Calculated properties

Crystal; Symmetry; Theory; Remark; Formation enthalpy [eV per atom]
Cs4HFBr2; Cmmm, orthorhombic; SevenNet-0 (machine-learned potential); -; -1.57
Fe8WMoZr2; P3m1, trigonal; DFT-PBEsol; doubtful; -0.13
GaTi2Si; P6_3/mmc, hexagonal; DFT-r2SCAN; -; -0.33
W3Ta3C4; P3m1, trigonal; DFT-PBE; -; -0.25
W2S3Se; Pm, monoclinic; rev-vdW-DF2; doubtful: it includes the strain energy of another functional's geometry; -0.87
TiNbSi4; Amm2, orthorhombic; DFT-PBEsol; -; -0.58
VSc7; P-6m2, hexagonal; BLYP; doubtful: it includes the strain energy of another functional's geometry; 0.12
magnesium silicon nitride; P3m1, trigonal; RPBE; -; -0.76
Ni3IrSi8; P4/mmm, tetragonal; DFT-PBE; -; -0.40
AuLiS2; P1, triclinic; DFT-PBE; -; -0.41
SnPtCuPd; F-43m, cubic; DFT-PBE; -; -0.35
Ga2Cu9Au; P3m1, trigonal; SevenNet-l3i5 (machine-learned potential); -; 0.03
SnCuAg2; Pmm2, orthorhombic; PET-MAD-S 1.6 (machine-learned potential); -; 0.09
TiZrSi2O8; P1, triclinic; DFT-PBE; -; -2.98
AlGaP2; P-4m2, tetragonal; DFT-r2SCAN; -; -0.63
NbBiSr2O6; Amm2, orthorhombic; DFT-PBE; -; -2.42